Calculated properties

| formula | functional | remark | energy change for attachment to the step from the lower terrace, relative to the terrace site [eV] |
|---|---|---|---|
| a single Ir adatom at a B step (with a triangular microfacet) of Al(111) | RPBE | the adatom is metastable, as it's lower once it enters or rearranges the surface | -1.298 |
| single tungsten adatom at an A-type step, with its square microfacet, on Ag(111) | RPBE | the adatom is metastable, as it's lower once it enters or rearranges the surface | -0.746 |